Simulation summary

HSE06@PBE run on (001) GeSiO₄ surface (space group P2₁/c, monoclinic), d_slab = 4.7 Å finished: ionisation energy = 9.59 eV
PBE run on (100) BaCoNiAs₂ surface (space group I4̄m2, tetragonal), d_slab = 8.1 Å finished: γ_surf = 0.65 J/m²
WC run on GeS (space group R3m, rhombohedral), neutral V_Ge center, Ge-rich environment, 32 atoms per supercell (remark: doubtful) finished: formation energy E_f = 1.01 eV
PBE run on (112̄0) NbVN₂ surface (space group P3m1, trigonal), d_slab = 6.1 Å finished: ionisation energy = 4.02 eV
r²SCAN run on RbO3Br (space group R3m), (11-20) surface, 6.1 Å film finished: γ_surf = 0.21 J/m²
LDA run on (0001) corundum-type In₂O₃ surface (space group R3̄c, rhombohedral), d_slab = 9.6 Å finished: γ_surf = 1.41 J/m²
PET-OMat-S (machine-learned potential) run on Ta3B2 (space group P4/mbm), (100) surface, 12.4 Å film finished: γ_surf = 3.09 J/m²
PET-OMAD-S (machine-learned potential) run on In2Ga2AlAs5 (space group Imm2), (100) surface, 6.2 Å film finished: γ_surf = 0.63 J/m²
PBE run on PbSrNb2O6 (space group I-42m), (100) surface, 11.5 Å film finished: calculated VBM–CBM gap = 0.00 eV
SevenNet-0 (machine-learned potential) run on (001) Al₂Si₂O₇ surface (space group C2/c, monoclinic), d_slab = 13.2 Å finished: γ_surf = 1.31 J/m²
r²SCAN run on NbRu2Al (space group Fm-3m), (110) surface, 6.5 Å film finished: DOS within ~0.2 eV of EF = 0.707 states/eV per atom
PET-OMAD-S (machine-learned potential) run on Al₃As₂Sb (space group I4̄m2, tetragonal), neutral Alᵢ center, 30-atom supercell, elemental reference states finished: formation energy E_f = 1.69 eV
PBE run on ScGaN₂ (space group Pmmn, orthorhombic), neutral V_Ga center, supercell of 32 atoms (remark: doubtful) finished: total magnetization of the cell = 0.278 μB, highest spin moment of any atom = 0.031 μB
PBE run on (101̄0) Ti₃CN₂ surface (space group P3̄m1, trigonal), d_slab = 10.5 Å finished: mean NN distance = 2.021 angstrom, film thickness (nucleus to nucleus) = 9.227 angstrom, minimum interatomic distance = 1.895 angstrom
r²SCAN+SOC run on Hg₂Zn₃S₅ (space group P1, triclinic), neutral Hᵢ center, 30-atom supercell, elemental reference states (remark: doubtful: it includes the strain energy of another functional's geometry) finished: formation energy E_f = 2.29 eV
PBE+D3(BJ) run on Al3Sn (space group I4/mmm), neutral Al vacancy (site 2 of 2), 32-atom cell, Al-rich (remark: doubtful: it includes the strain energy of another functional's geometry) finished: formation energy E_f = 0.19 eV
LDA run on SnGe (space group P6₃/mmc, hexagonal) finished: unit-cell parameter a = 3.863 angstrom, cell parameter along the c axis = 7.074 angstrom, ρ = 6.949 g cm⁻³, mean NN distance = 2.847 angstrom, minimum interatomic distance = 2.847 angstrom
PBEsol run on tausonite (SrTiO₃), Ta_Ti center, site fraction 1/8 finished: unit-cell parameter a = 3.910 angstrom, average of the 6 shortest interatomic distances from the doping site = 1.964 angstrom, change in cell volume per atom = 1.430 %
PBEsol run on InAlP2 (space group P-4m2) finished: heat of formation = -0.38 eV atom⁻¹
PBE+D3(BJ) run on Hf₃S₅Se (space group Cm, monoclinic) finished: average spacing between adjacent layers = 5.820 angstrom
PBE run on NbP (space group I4₁md, tetragonal), Sn_P center, site fraction 1/18 (remark: doubtful: it includes the strain energy of another functional's geometry) finished: substitution energy = 3.61 eV
SevenNet-0 (machine-learned potential) run on (110) CrB₄ surface (space group Immm, orthorhombic), d_slab = 9.6 Å finished: γ_surf = 2.37 J/m²
rev-vdW-DF2 run on diamond cubic Si (space group Fd-3m), (110) surface, 17.4 Å film, hydrogen-capped finished: calculated smallest direct gap = 0.953 eV [lab value: bulk Si (diamond, Fd-3m): smallest direct gap = 3.4 eV (approximate)]
WC run on WGeSi (space group I4mm, tetragonal) (remark: doubtful: the average over energy may be far from the value at the Fermi level itself, and can even change the other way) finished: DOS within ~0.4 eV of EF = 0.198 states/eV per atom
PBEsol run on Hf2GeN2O3 (space group Cmc21) finished: ρ = 8.017 g cm⁻³, mean NN distance = 1.979 angstrom, unit-cell parameter a = 3.821 angstrom, unit-cell parameter b = 10.37 angstrom, cell parameter along the c axis = 10.57 angstrom, avg. distance from Hf to its 6 NNs = 2.115 angstrom
PBE+D3 run on Li₅GaN₂Te (space group P4/mmm, tetragonal), Cl_Te center, site fraction 1/4 (remark: doubtful: it includes the strain energy of another functional's geometry) finished: substitution energy = -1.58 eV
LDA run on (112̄0) ZrTiN₂ surface (space group R3̄m, rhombohedral), d_slab = 6.2 Å finished: mean NN distance = 2.026 angstrom, film thickness (nucleus to nucleus) = 4.537 angstrom, minimum interatomic distance = 1.940 angstrom
SevenNet-l3i5 (machine-learned potential) run on ε-Ag₃Sn finished: heat of formation = -0.02 eV atom⁻¹ [lab value: formation enthalpy = -16.7 kJ/mol (ε, 298 K, nominal composition Ag0.744Sn0.256, tin solution calorimetry)]
RPBE run on V₆PtSi (space group Pm3̄, cubic) finished: calculated E_gap (HOMO-LUMO) = 0.000 eV
PET-OMat-S (machine-learned potential) run on TiPtCuAl3 (space group Amm2) finished: heat of formation = -0.55 eV atom⁻¹
PBE run on (010) PtCuSn₂ surface (space group Pnnm, orthorhombic), d_slab = 3.6 Å finished: mean NN distance = 2.652 angstrom, film thickness (nucleus to nucleus) = 1.795 angstrom, minimum interatomic distance = 2.651 angstrom
PBE+D3(BJ) run on HfZrTaSe₆ (space group Cm, monoclinic) finished: heat of formation = -1.14 eV atom⁻¹